1. (101) MnP-type platinum monogermanide surface, top layer Ge, then Ge and 2 Pt: r²SCAN out-of-plane displacement of outer germanium atoms (positive away from the slab centre) -0.12 Å
2. Ce2Mo2C3 (C2/m), (100) surface, ending in half a plane of C over Ce: r²SCAN out-of-plane displacement of outer carbon atoms (positive away from the slab centre) -0.34 Å
3. (10$\bar{1}$0) LaPt$_2$B surface (P6$_2$22, hexagonal), top layer half a layer of LaB, then 2 Pt: r²SCAN out-of-plane displacement of outer lanthanum atoms (positive away from the slab centre) -0.13 Å, out-of-plane displacement of outer boron atoms (positive away from the slab centre) -0.19 Å
4. (11$\bar{2}$) (H$_3$O)$_2$ZrF$_6$ surface (C2/c, monoclinic), top layer F, then H: r2SCAN+rVV10 out-of-plane displacement of outer fluorine atoms (positive away from the slab centre) 0.08 Å
5. (102) NdZnAsO surface (P4/nmm, tetragonal), top layer ZnO, then As: r²SCAN out-of-plane displacement of outer zinc atoms (positive away from the slab centre) -0.30 Å, out-of-plane displacement of outer oxygen atoms (positive away from the slab centre) -0.07 Å
6. (001) CuPt$_2$S$_4$ surface (P2/m, monoclinic), top layer half a layer of Pt, then Cu: r²SCAN out-of-plane displacement of outer platinum atoms (positive away from the slab centre) -0.13 Å
7. AgCuSnTe3 (P21/m), (101) surface, ending in Sn over Te: r2SCAN+rVV10 out-of-plane displacement of outer tin atoms (positive away from the slab centre) -0.40 Å
8. LaY4In5 (P4/mmm), (001) surface, ending in half a plane of La over In: r²SCAN out-of-plane displacement of outer lanthanum atoms (positive away from the slab centre) -0.36 Å
9. (021) MgZrZn$_3$ surface (Cmcm, orthorhombic), top layer half a layer of Zn, then Mg: r²SCAN out-of-plane displacement of outer zinc atoms (positive away from the slab centre) -0.15 Å